{"compound": "scandium gallium aluminum nitride Sc2GaAl3N6", "space_group": "Cm", "system": "+2% uniaxial strain along [001]", "method": "GGA-PBEsol", "longest Al bond length in the first coordination shell [Å]": 1.987, "mean transverse normal strain [%]": -0.576}
{"compound": "alumotantite (aluminum tantalate)", "system": "-2% biaxial strain in the (100) plane", "method": "GGA-PBE", "longest Al bond length in the first coordination shell [Å]": 1.917, "perpendicular strain ε⊥ along the (100) normal [%]": 1.842}
{"compound": "In3AlP3As", "space_group": "Amm2", "system": "at 2 GPa", "method": "GGA-PBE", "longest Al bond length in the first coordination shell [Å]": 2.689, "relative change in volume ΔV/V0 [%]": -2.553}
{"compound": "TbAl4", "space_group": "Imma", "system": "-2% biaxial strain in the (001) plane", "method": "GGA-PBEsol", "longest Al bond length in the first coordination shell [Å]": 3.125, "perpendicular strain ε⊥ along the (001) normal [%]": 1.154}
{"compound": "scandium aluminum oxide ScAl3O6", "space_group": "Cm", "system": "+1% biaxial strain in the (100) plane", "method": "GGA-PBE", "longest Al bond length in the first coordination shell [Å]": 2.211, "perpendicular strain ε⊥ along the (100) normal [%]": -0.738}
{"compound": "gallium aluminum arsenide Ga2AlAs3", "space_group": "Imm2", "system": "+1.6% biaxial strain in the (001) plane", "method": "GGA-PBEsol", "longest Al bond length in the first coordination shell [Å]": 2.474, "perpendicular strain ε⊥ along the (001) normal [%]": -1.568}
{"compound": "Ga3AlAs4", "space_group": "Amm2", "system": "at 2 GPa", "method": "GGA-PBE", "longest Al bond length in the first coordination shell [Å]": 2.460, "relative change in volume ΔV/V0 [%]": -2.876}
{"compound": "Al3PAs2", "space_group": "Imm2", "method": "GGA-PBEsol", "longest Al bond length in the first coordination shell [Å]": 2.456}
{"compound": "Ti2GaAl", "space_group": "Cmmm", "method": "GGA-PBE", "longest Al bond length in the first coordination shell [Å]": 2.835}
{"compound": "In3AlN4", "space_group": "C2/m", "system": "+2% uniaxial strain along [001]", "method": "GGA-PBEsol", "longest Al bond length in the first coordination shell [Å]": 2.262, "mean transverse normal strain [%]": -0.593}
{"compound": "SrAl2HfO6", "space_group": "Imm2", "system": "+1% biaxial strain in the (100) plane", "method": "GGA-PBE", "longest Al bond length in the first coordination shell [Å]": 2.113, "perpendicular strain ε⊥ along the (100) normal [%]": -0.583}
{"compound": "Ta3Al5", "space_group": "Pmmm", "system": "-1% biaxial strain in the (001) plane", "method": "GGA-PBE", "longest Al bond length in the first coordination shell [Å]": 3.020, "perpendicular strain ε⊥ along the (001) normal [%]": 0.900}
{"compound": "AlB4N5", "space_group": "Cm", "system": "at 12 GPa", "method": "rev-vdW-DF2", "longest Al bond length in the first coordination shell [Å]": 1.816, "relative change in volume ΔV/V0 [%]": -14.69}
{"compound": "intermetallic TaNbAl6", "space_group": "C2/m", "system": "+2.4% biaxial strain in the (001) plane", "method": "GGA-PBEsol", "longest Al bond length in the first coordination shell [Å]": 2.933, "perpendicular strain ε⊥ along the (001) normal [%]": -1.291}
{"compound": "copper indium aluminum oxide CuIn2Al3O8", "space_group": "Cm", "system": "+0.8% biaxial strain in the (001) plane", "method": "GGA-PBE", "longest Al bond length in the first coordination shell [Å]": 2.006, "perpendicular strain ε⊥ along the (001) normal [%]": -0.843}
{"compound": "lead aluminum niobium oxide Pb2AlNbO6", "space_group": "Pmm2", "method": "LDA", "longest Al bond length in the first coordination shell [Å]": 2.004}
{"compound": "copper aluminum boride CuAl2B6", "space_group": "C2/m", "system": "-3.6% biaxial strain in the (001) plane", "method": "GGA-PBEsol", "longest Al bond length in the first coordination shell [Å]": 2.525, "perpendicular strain ε⊥ along the (001) normal [%]": 4.341}
{"compound": "indium aluminum nitride InAl2N3", "space_group": "Cm", "system": "-0.8% biaxial strain in the (100) plane", "method": "GGA-PBE", "longest Al bond length in the first coordination shell [Å]": 1.979, "perpendicular strain ε⊥ along the (100) normal [%]": 0.618}
{"compound": "yttrium indium aluminum nitride Y6InAlN8", "space_group": "C2/m", "system": "+1.5% uniaxial strain along [100]", "method": "GGA-PBEsol", "longest Al bond length in the first coordination shell [Å]": 2.259, "mean transverse normal strain [%]": -0.307}
{"compound": "intermetallic RhAl5", "space_group": "Amm2", "method": "GGA-PBEsol", "longest Al bond length in the first coordination shell [Å]": 2.963}
{"compound": "InGaAlP3", "space_group": "Imm2", "system": "-1.5% biaxial strain in the (001) plane", "method": "GGA-PBE", "longest Al bond length in the first coordination shell [Å]": 2.389, "perpendicular strain ε⊥ along the (001) normal [%]": 1.425}
{"compound": "Al4PAs2Sb", "space_group": "Pmm2", "system": "-1% uniaxial strain along [001]", "method": "GGA-PBEsol", "longest Al bond length in the first coordination shell [Å]": 2.608, "mean transverse normal strain [%]": 0.339}
{"compound": "gallium aluminum arsenide GaAlAs2", "space_group": "Cm", "system": "+2% biaxial strain in the (001) plane", "method": "r²SCAN", "longest Al bond length in the first coordination shell [Å]": 2.490, "perpendicular strain ε⊥ along the (001) normal [%]": -1.441}
{"compound": "Al2O3", "space_group": "Pna21", "system": "-1.2% biaxial strain in the (010) plane", "method": "r²SCAN", "longest Al bond length in the first coordination shell [Å]": 2.225, "perpendicular strain ε⊥ along the (010) normal [%]": 0.986}